Computed values

compound  space group  system  theory  atomic volume [A^3/atom]
SnZnO2  Pm  at 4 GPa  PBE+D3(BJ)  14.0
Ni15Al4Ge  P4/mmm  -  GGA-PBEsol  10.9
AuAg2Cu2In7  P2  at 2 GPa  GGA-PBEsol  19.4
WAl  P-6m2  -  r²SCAN  15.4